Simulation summary

PBEsol gives the As(Al) (q = 0) defect (site 2 of 2) in InAl₂BAs₄ (R3m, no. 160) (32-atom supercell) a total spin magnetic moment of the cell of 0.053 Bohr magnetons and a largest on-site spin moment of 0.007 Bohr magnetons.
PBEsol gives Zn substituting for Cu in Ni3Cu (C2/m) (1 in 9) (remark: doubtful) a total spin magnetic moment of the cell of 14.07 Bohr magnetons.
r²SCAN+rVV10 predicts that the Nb(Te) defect (6-fold site) in Te₄O₉ (R3̄, no. 148) (site fraction 1/8) (remark: doubtful) has a total spin magnetic moment of the cell of 0.407 Bohr magnetons and a largest on-site spin moment of 0.027 Bohr magnetons.
PBEsol predicts that a neutral F vacancy in Mg2PbF6 (P-31m) (27-atom cell) has a total spin magnetic moment of the cell of 1 Bohr magnetons and a largest on-site spin moment of 0.236 Bohr magnetons.
r²SCAN+D3(BJ) gives the Zr(Zn) defect in ZnSe (zinc(II) selenide) (site fraction 1/16) a total spin magnetic moment of the cell of 1.926 Bohr magnetons and a largest on-site spin moment of 1.074 Bohr magnetons.
r²SCAN+D3(BJ) gives Ge substituting for O (2-fold site) in ZnMoO4 (P2/c) (12.5% Ge) a total spin magnetic moment of the cell of 2 Bohr magnetons.
PBEsol gives Sn substituting for Mn in Li2MnBr5 (Cm) (1 in 4) (remark: doubtful: the moment doesn't fit the electron count, so bands are partly filled on this k-mesh) a total spin magnetic moment of the cell of 3.986 Bohr magnetons and a largest on-site spin moment of 3.745 Bohr magnetons.
PBEsol predicts that the Fe(Rh) (q = 0) defect in Ca₃RhFeO₆ (R3̄c, no. 167) (44-atom supercell) has a total spin magnetic moment of the cell of 21 Bohr magnetons and a largest on-site spin moment of 3.760 Bohr magnetons.
r²SCAN+D3(BJ) gives the Va(In) (q = 0) defect in In₂STe₂ (Fdd2, no. 43) (30-atom supercell) a total spin magnetic moment of the cell of 1 Bohr magnetons and a largest on-site spin moment of 0.319 Bohr magnetons.
B3PW91 predicts that the Va(Ca) (q = 0) defect in KCaCl₃ (potassium calcium chloride) (Cmcm, no. 63) (30-atom supercell) has a total spin magnetic moment of the cell of 2 Bohr magnetons.
r2SCAN predicts that the Al(Ni) defect (site 3 of 3) in VPd₄Ni₃Ge₄ (P4̄m2, no. 115) (site fraction 1/12) (remark: doubtful) has a total spin magnetic moment of the cell of 9.438 Bohr magnetons.
r2SCAN predicts that the Na(Nb) defect in GdNbO₄ (gadolinium niobate) (C2/c, no. 15) (site fraction 1/4) (remark: doubtful: the cell isn't fully relaxed) has a total spin magnetic moment of the cell of 24 Bohr magnetons and a largest on-site spin moment of 6.922 Bohr magnetons.
mTASK gives the Va(Mg) (q = 0) defect (3-fold site) in CaMg₂Al₂N₄ (Cm, no. 8) (27-atom supercell) a total spin magnetic moment of the cell of 2 Bohr magnetons and a largest on-site spin moment of 0.489 Bohr magnetons.
r2SCAN gives C substituting for N (site 5 of 6) in ScIn4GaN6 (Cm) (1 in 18) a total spin magnetic moment of the cell of 1 Bohr magnetons and a largest on-site spin moment of 0.545 Bohr magnetons.
r²SCAN+D3(BJ)-ATM gives the Ge(Ga) defect (site 4 of 7) in ordered Ga₀.₈₇₅Al₀.₁₂₅P₀.₂₅Sb₀.₇₅ (Cm, no. 8) (site fraction 1/21) (remark: doubtful: the moment doesn't fit the electron count, so bands are partly filled on this k-mesh) a total spin magnetic moment of the cell of 0.814 Bohr magnetons and a largest on-site spin moment of 0.105 Bohr magnetons.
HSE06 predicts that the Va(Si) (q = 0) defect (site 1 of 2) in Sn₃Si₄Ge₇ (R3, no. 146) (28-atom supercell) (remark: doubtful) has a total spin magnetic moment of the cell of 0.500 Bohr magnetons and a largest on-site spin moment of 0.149 Bohr magnetons.